First-principles data

| Compound | Symmetry | System | Functional | Result |
|---|---|---|---|---|
| RuAg | R3̄m | - | DFT-PBEsol | density of states within about 0.2 eV of the Fermi level 1.291 states/eV per atom; mean Fermi velocity 3.729 10⁵ m/s; Drude plasma energy (mean over directions) 7.115 eV; Drude plasma energy (in the basal plane) 7.619 eV; Drude plasma energy (along c) 5.979 eV; resistivity times mean free path, ρλ (mean over directions) 5.359 10⁻¹⁶ Ω m² |
| gamma-MoC | P6̄m2 | P = 5 GPa | DFT-PBEsol | density of states within about 0.2 eV of the Fermi level 0.207 states/eV per atom; mean Fermi velocity 5.789 10⁵ m/s; Drude plasma energy (mean over directions) 4.351 eV; Drude plasma energy (in the basal plane) 4.508 eV; Drude plasma energy (along c) 4.017 eV; resistivity times mean free path, ρλ (mean over directions) 15.89 10⁻¹⁶ Ω m² |
| AgCu₂Sb | P6̄m2 | at the lattice parameters of InCu₂Sb | DFT-r2SCAN | density of states within about 0.2 eV of the Fermi level 0.467 states/eV per atom; mean Fermi velocity 8.201 10⁵ m/s; Drude plasma energy (mean over directions) 7.130 eV; Drude plasma energy (in the basal plane) 7.102 eV; Drude plasma energy (along c) 7.185 eV; resistivity times mean free path, ρλ (mean over directions) 8.844 10⁻¹⁶ Ω m² |
| TiMoN₂ | P6₃/mmc | - | RPBE | density of states within about 0.2 eV of the Fermi level 0.615 states/eV per atom |
| HfNbC | R3m | - | optB88-vdW | density of states within about 0.2 eV of the Fermi level 0.671 states/eV per atom; mean Fermi velocity 3.769 10⁵ m/s |
| famatinite Cu3SbS4 | I-42m | - | DFT-r2SCAN | density of states within about 0.2 eV of the Fermi level 0.137 states/eV per atom |
| Rb | Im-3m | - | AM05 | density of states within about 0.2 eV of the Fermi level 0.891 states/eV per atom; mean Fermi velocity 7.330 10⁵ m/s |
| B1 ScS | - | - | DFT-r2SCAN | density of states within about 0.2 eV of the Fermi level 0.515 states/eV per atom; mean Fermi velocity 7.506 10⁵ m/s; Drude plasma energy (mean over directions) 6.702 eV; resistivity times mean free path, ρλ (mean over directions) 8.651 10⁻¹⁶ Ω m² |